r²SCAN+rVV10 run on K2NaInSb2 [Cmce, #64] finished: distance to the next valence band = 0.05 eV
r²SCAN+rVV10 run on CsSrGaSe3 [Cmcm, #63] finished: distance to the next valence band = 0.00 eV
r2SCAN run on SrGaGeH [P3m1] finished: distance to the next valence band = 0.00 eV
r2SCAN run on Ca6Si3O11(OH)2 [P-1] finished: distance to the next valence band = 0.01 eV
r²SCAN+rVV10 run on K4Sn3Se8 [Ccce, #68] finished: distance to the next valence band = 0.00 eV
r2SCAN run on PbSbO2Br [Cmcm] finished: distance to the next valence band = 0.05 eV
r2SCAN run on NaTiF5 [C2/c, #15] finished: distance to the next valence band = 0.00 eV
r²SCAN+rVV10 run on C2H7N7O [P21/c, #14] finished: distance to the next valence band = 0.00 eV
r2SCAN run on K2Pt(CN)4I2 [P21/c, #14] finished: distance to the next valence band = 0.06 eV
r2SCAN run on La2Ti3O9 [I23, #197] finished: distance to the next valence band = 0.00 eV
r2SCAN run on BaTmNpO6 [P-31c, #163] finished: distance to the next valence band = 0.02 eV
r²SCAN+rVV10 run on C24H26Cl14N4Si [C2/m] finished: distance to the next valence band = 0.07 eV